At the the study of adsorption in the RPA (on RPBE's orbitals and structures) level, Ir₂TiAl (111) [#123] (sites: 2) shows a RPA energy of CO bound to a single surface atom minus that at its lowest-energy other site of -0.25 eV.
At the the study of adsorption in the RPA (on RPBE's orbitals and structures) level, RhIn₂ (100) [#123] (sites: 2) shows a RPA energy of CO bound to a single surface atom minus that at its lowest-energy other site of -0.38 eV.
At the the study of adsorption in the RPA (on RPBE's orbitals and structures) level, beta-NiGa (110) (sites: 2) shows a RPA energy of CO bound to a single surface atom minus that at its lowest-energy other site of -0.27 eV.
According to the study of adsorption in the RPA (on RPBE's orbitals and structures), ScMg₂Rh₃ (112̄0) [#164] has a RPA energy of CO bound to a single surface atom minus that at its lowest-energy other site of -0.21 eV.
According to the study of adsorption in the RPA (on RPBE's orbitals and structures), hexagonal PtSn (101̄0) (sites: 2) has a RPA energy of CO bound to a single surface atom minus that at its lowest-energy other site of -0.08 eV.
According to the study of adsorption in the RPA (on RPBE's orbitals and structures), Ti₇Rh₁₀Ga₃ (001) [#8] (sites: 2) has a RPA energy of CO bound to a single surface atom minus that at its lowest-energy other site of -0.10 eV.
At the the study of adsorption in the RPA (on RPBE's orbitals and structures) level, Mg₂Rh₂Hg (010) [#63] (sites: 2) shows a RPA energy of CO bound to a single surface atom minus that at its lowest-energy other site of 0.49 eV.
According to the study of adsorption in the RPA (on RPBE's orbitals and structures), ZrTa₂C₂ (0001) [#166] (sites: 2) has a RPA energy of CO bound to a single surface atom minus that at its lowest-energy other site of 0.64 eV.